- tetragonal Co$_{5}$InAl$_{4}$ (P4/mmm, tetragonal), (101) slab, 11.1-Å-thick slab: PBEsol net magnetic moment μ 0.19 μ_B/atom
- rhombohedral TaNb$_{3}$Fe$_{8}$ (R3m, rhombohedral), substitutional Mn impurity at the Fe site (site 2 of 4), 1 of 32 replaced: MACE-MPA-0 (machine-learned potential) substitutional energy 0.03 eV
- tetragonal TaMo (I4/mmm, tetragonal), (110) slab, 14.4-Å-thick slab: BEEF-vdW electronic density of states near the Fermi level (within about 0.2 eV) 0.919 states/eV per atom
- trigonal ThPbBr$_{6}$ (P$\bar{3}$1c, trigonal): HSE06 calculated band gap E$_{g}$ 4.01 eV
- triclinic Cu$_{2}$WO$_{4}$ (P$\bar{1}$, triclinic), substitutional Ca impurity at the Cu site (site 1 of 5), 1 of 8 replaced: PBEsol (remark: doubtful: the result may have an error that comes from the set-up or the analysis) maximum spin magnetic moment on a single atom 0.175 μ_B
- cubic HfZrV$_{4}$ (F$\bar{4}$3m, cubic), substitutional Ti impurity at the Hf site, 1 of 4 replaced: LDA electronic density of states near the Fermi level (within about 0.4 eV) 1.882 states/eV per atom
- TiMoSn (I4/mmm), (110) surface, 4.4 Å film: r²SCAN electronic density of states near the Fermi level (within about 0.2 eV) 1.000 states/eV per atom
- Ba$_{3}$AuAg$_{3}$, (100) thin film, about 11 Å thick, orientation given in the ordered crystal's axes, with zinc in place of the outermost silver: PBEsol WF 2.43 eV
- monoclinic LaTaN$_{2}$O (P2$_{1}$/m, monoclinic): MACE-MPA-0 (machine-learned potential) (remark: without LO-TO splitting) highest optical phonon frequency at Γ 768 cm-1
- Pd3RhNi4As2P2 (I4mm): PBEsol cell volume per atom 12.9 Å3/atom
- orthorhombic Zr$_{3}$ZnN (Cmcm, orthorhombic), (110) slab, 12.7-Å-thick slab: r2SCAN+rVV10 calculated band gap E$_{g}$ 0.00 eV
- monoclinic Sr$_{5}$N$_{2}$Se$_{2}$ (C2/m, monoclinic), (110) slab, 9.2-Å-thick slab: HSE06 mean nearest-neighbour (NN) spacing 2.565 Å, z$_{max}$ − z$_{min}$ of the slab's atomic positions 8.236 Å, min. internuclear distance 2.414 Å
- tetragonal Ba$_{3}$LaIn$_{4}$ (P4/mmm, tetragonal): WC electronic density of states near the Fermi level (within about 0.4 eV) 0.782 states/eV per atom
- cubic Ti$_{2}$Rh$_{6}$B (Fm$\bar{3}$m, cubic), (111) slab, 18.0-Å-thick slab: PBEsol WF 5.31 eV
- rhombohedral Pd$_{3}$AgSe$_{6}$ (R3, rhombohedral), neutral Se-on-Pd antisite (site 2 of 3), vs. pure elements, 40 atoms/cell: r²SCAN (remark: doubtful) ΔE$_{f}$ 1.96 eV
- tetragonal Rb$_{2}$CuAuCl$_{2}$Br$_{4}$ (I4/mmm, tetragonal): MACE-MPA-0+D3(BJ) (machine-learned potential) cell volume per atom 30.2 Å3/atom
- orthorhombic BaSrHfS$_{4}$ (Cmmm, orthorhombic): HISS cell volume per atom 26.5 Å3/atom
- Ti3Re8Al (P3m1): MACE-MPA-0 (machine-learned potential) cell volume per atom 16.3 Å3/atom
- trigonal TiNiAl$_{2}$ (P3m1, trigonal): PET-OMat-S (machine-learned potential) cell volume per atom 14.7 Å3/atom
- monoclinic Sr$_{3}$Cu$_{4}$Al$_{2}$ (C2/m, monoclinic), substitutional K impurity at the Sr site (15-fold site), 1 of 9 replaced: HSE12 electronic density of states near the Fermi level (within about 0.4 eV) 0.387 states/eV per atom
- hexagonal ScSe (P$\bar{6}$m2, hexagonal), (11$\bar{2}$0) slab, 5.4-Å-thick slab: r2SCAN+rVV10 electronic density of states near the Fermi level (within about 0.2 eV) 0.734 states/eV per atom
- tetragonal UBi$_{2}$ (P4/nmm, tetragonal), (100) slab, 11.0-Å-thick slab: PBEsol (remark: not the ground state) WF 3.93 eV
- triclinic HgHI (P1, triclinic), 2D sheet, number of layers: 1: r2SCAN+D3(BJ) (remark: doubtful) directional harmonic mean hole mass ⟨1/m$_{h}$*⟩⁻¹ 3.275 m_0
- cubic Sc$_{6}$Al$_{2}$O (Fm$\bar{3}$m, cubic), substitutional S impurity at the O site, 1 of 4 replaced: LDA electronic density of states near the Fermi level (within about 0.4 eV) 0.979 states/eV per atom
- tetragonal ZnPb$_{4}$Se$_{4}$Te (I4mm, tetragonal): HSE06 calculated band gap E$_{g}$ 0.76 eV
- Ca3MgO4 (Pmmm), neutral Mg vacancy, 32-atom cell: PBEsol (remark: doubtful: the moment doesn't fit the electron count, so bands are partly filled on this k-mesh) calculated largest spacing between adjacent energy levels near the Fermi level 4.016 eV, calculated occupied-unoccupied gap 0.000 eV
- orthorhombic Zr$_{3}$CP (Cmcm, orthorhombic), (100) slab, 5.2-Å-thick slab: vdW-DF3-opt2 (remark: doubtful: it includes the strain energy of another functional's geometry) E$_{surf}$ 2.65 J m⁻²
- rhombohedral Bi$_{6}$WO$_{12}$ (R$\bar{3}$, rhombohedral), substitutional S impurity at the O site (next to 1 W), 1 of 24 replaced: RS-DDH calculated largest spacing between adjacent energy levels near the Fermi level 3.272 eV, calculated occupied-unoccupied gap 3.272 eV
- Ti$_{6}$SnSb$_{2}$, (10$\bar{1}$0) thin film, about 12 Å thick, orientation given in the ordered crystal's axes, with hafnium in place of the outermost titanium: PBEsol spin polarisation in the vicinity of the Fermi level -13.34 %, maximum spin magnetic moment on a single atom 0.529 μ_B
- CdZn7S6Se2 (Cm): r²SCAN calculated largest spacing between adjacent energy levels near the Fermi level 2.148 eV, calculated occupied-unoccupied gap 2.148 eV
- orthorhombic Sc$_{3}$In$_{2}$GaN$_{6}$ (Amm2, orthorhombic): PBEsol a-axis lattice constant 4.516 Å, lattice parameter b 4.520 Å, lattice parameter c 13.43 Å
- rhombohedral FeCo$_{3}$ (R$\bar{3}$m, rhombohedral), (11$\bar{2}$0) slab, 6.2-Å-thick slab: r²SCAN E$_{surf}$ 2.57 J m⁻²